Computed values

Formula  Case  Method  Remark  Result
*HCOOH → *COOH + *H on Ru(0001) predosed with oxygen to 11.8 atoms nm⁻²  slab cell with a surface area of 1.02 nm²  rev-vdW-DF2  -  breaking C-H bond distance at the TS 1.24 Å; modulus of the imaginary harmonic frequency of the transition structure on a rigid slab 193 cm^-1; q_Bader(ads) at the TS -0.04 e; ΔE_ZPE‡ for the forward reaction -0.09 eV
elementary step cyclo[C(CH2CH2)CHCHCHCH]* → cyclo[C(CHCH2)CHCHCHCH]* + H* on the Mo(110) surface  -  rev-vdW-DF2  -  breaking C-H bond distance at the TS 1.43 Å; modulus of the imaginary harmonic frequency of the transition structure on a rigid slab 843 cm^-1; q_Bader(ads) at the TS -1.54 e; ΔE_ZPE‡ for the forward reaction -0.16 eV
reaction Rh(EtCp)(cod)* → Rh(cyclo[CH2CH2CHCHCH2CHCHCH])(EtCp)* + H* on Rh(111)  cod: 1,5-cyclooctadiene  rev-vdW-DF2  -  breaking C-H bond distance at the TS 1.57 Å; modulus of the imaginary harmonic frequency of the transition structure on a rigid slab 867 cm^-1; q_Bader(ads) at the TS 0.18 e; ΔE_ZPE‡ for the forward reaction -0.15 eV
the reaction cyclo[C(CCH)CCHCHCH]* + O* → cyclo[C(CCH)CCCHCH]* + OH* on Ir(211)  -  rev-vdW-DF2  the barrier may be too low, as DFT didn't follow the whole path  breaking C-H bond distance at the TS 1.55 Å; r(H···O) of the newly forming bond in the transition structure 1.13 Å; modulus of the imaginary harmonic frequency of the transition structure on a rigid slab 699 cm^-1; q_Bader(ads) at the TS -1.40 e; ΔE_ZPE‡ for the forward reaction -0.15 eV